DFT results

hydroxylated monoclinic ZrO2(-111), with 4.5 bridging OH per nm², band of the Hf-O stretch of O bonded to Hf and three Zr (mixed with the Zr-O stretch of O bonded to Hf and three Zr; Zr-O stretch of O bonded to Hf and Zr; one mode per cell) at the reacting site before the step O-HfCl3* + H2O → O-HfCl2(OH)* + HCl (earlier: HfCl4 binds at O-H and loses Cl as HCl), 1.3 nm² cell; PBEsol (remark: not checked against measurements; less sure, as it couples to atoms that were held); per-cell infrared absorption intensity for light polarized normal to the surface: 50 km/mol
initially clean cubic TaN(100) after adsorption of 1.3 H atoms per nm², reaction H(g) → H(surface), 0.77 nm² cell; r2SCAN+rVV10 (remark: not checked against measurements; the starting surface has a lower form); mean reaction energy between zero coverage and this coverage: -2.81 eV
bilayer of H-WSTe (S-W-Te from the bottom) on H-WSTe (Te-W-S from the bottom) midway between AbA BcB and AbA CaC stacking, sites lettered from the bottom, anions in capitals; r2SCAN+rVV10 (remark: not checked against measurements); stacking energy relative to AbA BcB: 17.31 meV per unit cell; distance from the top atomic plane of the lower layer to the bottom atomic plane of the upper layer: 3.141 angstrom
Al2O3 on 4H-SiC(0001), O atom (bonded to 4 Al at 1.81 to 2.13 Å; 2.3 Å from the defect's centre; 5.0 Å into the amorphous Al2O3 from the interface at the Si face (0001) of 4H-SiC) at an O vacancy (charge 0; 5.3 Å into the amorphous Al2O3 from the interface at the C face (000-1) of 4H-SiC) in a stack; HSE06 ΔSCF (remark: atoms' shifts narrowly missed their lab check; one small model of the interface; not converged with the cell's size); O 1s core-level shift relative to the same atom in the defect-free structure: 0.13 eV
clean ($\bar{1}$11) face of HfO$_{2}$ in the monoclinic phase, N atom (in C2H6N; bonded to 2 C, and to Hf of the surface; N-C 1.47 Å, N-surface Hf 2.14 Å) of the adsorbed product of the step Hf(NMe2)3* → Hf(NMe2)2* + NMe2* (earlier: Hf(NMe2)4 dissociates at its bond to NMe2), coverage 0.76 per nm²; r2SCAN on r2SCAN+rVV10 geometries (remark: the product may have lower forms); Bader effective charge of nitrogen in the ground state: -1.29 e; final-state partial charge on N from Bader analysis, including the charge of the core hole: -1.21 e; screening electrons gained by the adsorbate with the core hole (Bader count, which overstates charge transfer): 0.27
SiO$_{2}$(101) (α-cristobalite, 4.9 single silanols/nm²), reaction O-Si(SiCl3)Cl2* + NH3 → O-SiCl2(NH2)* + SiHCl3 (co-reactant's ligand exchange; following O-H* + Si2Cl6 → O-Si(SiCl3)Cl2* + HCl; the grafted Si is bonded to one O of the surface; SiCl3 = trichlorosilyl), 1.63 nm² cell; transition-state theory on HSE06-D3(BJ)//r2SCAN+rVV10 with a ωB97M-V cluster correction (remark: r2SCAN+rVV10 missed its lab check on barriers); log10 of the barrier-crossing rate in s⁻¹ per vacant site from the gas phase at 100 °C and 1 Torr: -5.2; log10 of the barrier-crossing rate in s⁻¹ per vacant site from the gas phase at 200 °C and 1 Torr: -3.9; log10 of the barrier-crossing rate in s⁻¹ per vacant site from the gas phase at 300 °C and 1 Torr: -3.0; log10 of the barrier-crossing rate in s⁻¹ per vacant site from the gas phase at 400 °C and 1 Torr: -2.4; log10 surface reaction rate constant (s⁻¹, from the adsorbed state, 100 °C): -1.0; log10 surface reaction rate constant (s⁻¹, from the adsorbed state, 200 °C): 1.8
the reaction MoCp(CO)2(NO)* + O* → Mo(CO)2(NO)* + cyclo[CH(O)CHCHCHCH]* on Mo(110) precovered with 11.4 O per nm², 1.75 nm² cell; optB88-vdW//rev-vdW-DF2 (remark: the same calculation in rev-vdW-DF2 missed its lab check on clean surfaces' barriers; the layer has a lower arrangement that the search missed; the layer rearranges into a higher form than its reference, and a lower one may exist; the path's real top is probably higher; the clean surface's value is doubtful; only an estimate, as no saddle converged; the clean surface's cell may differ in width); difference in gas-referenced transition-state energy between the covered and clean surfaces (covered − clean): 2.74 eV
the reactant complex of the gas-phase oxidative addition Rh(Me-amd)(CO)2 + CH3OH → RhH(Me-amd)(CH3O)(CO)2, singlet; Me-amd: N,N'-dimethylacetamidinate; PW6B95-D3(BJ)//ωB97X-D3(BJ) (remark: not checked against measurements); relative enthalpy at 298 K (vs. separated reactants): -21.7 kJ mol⁻¹